## CsZn4SnAs2 [P-6m2, No. 187]
DFT-r2SCAN results
theoretical density: 5.64 g/cm³
ΔE vs. competing phases: 58 meV atom⁻¹
cohesion energy: 2.21 eV atom⁻¹
Fermi-level density of states: 0.19 per eV per atom

## LiTi2Co [Fm-3m, No. 225]
DFT-r2SCAN results
theoretical density: 4.97 g/cm³
ΔE vs. competing phases: 214 meV atom⁻¹
cohesion energy: 3.91 eV atom⁻¹
Fermi-level density of states: 0.57 per eV per atom

## CsInSiF6 [P3m1, No. 156]
r2SCAN+rVV10 results
theoretical density: 4.31 g/cm³
ΔE vs. competing phases: 10 meV atom⁻¹
cohesion energy: 4.62 eV atom⁻¹

## Pt2B [Pnnm, No. 58]
DFT-r2SCAN results
theoretical density: 16.95 g/cm³
cohesion energy: 6.14 eV atom⁻¹
Fermi-level density of states: 0.205 per eV per atom

## ordered PtIn1.5Al0.5 [Pn-3m, No. 224]
DFT-r2SCAN results
theoretical density: 10.13 g/cm³
cohesion energy: 4.32 eV atom⁻¹
Fermi-level density of states: 0.373 per eV per atom

## Li2RhF [R-3m, No. 166]
DFT-r2SCAN results
theoretical density: 5.35 g/cm³
ΔE vs. competing phases: 58 meV atom⁻¹
Fermi-level density of states: 0.23 per eV per atom

## CaMg2Si2 [P4/mmm, No. 123]
DFT-r2SCAN results
theoretical density: 2.26 g/cm³
ΔE vs. competing phases: 45 meV atom⁻¹
cohesion energy: 3.29 eV atom⁻¹
Fermi-level density of states: 0.28 per eV per atom

## Nb2Si [I4/mcm, No. 140]
DFT-r2SCAN results
theoretical density: 7.27 g/cm³
ΔE vs. competing phases: 25 meV atom⁻¹
cohesion energy: 6.47 eV atom⁻¹
Fermi-level density of states: 0.60 per eV per atom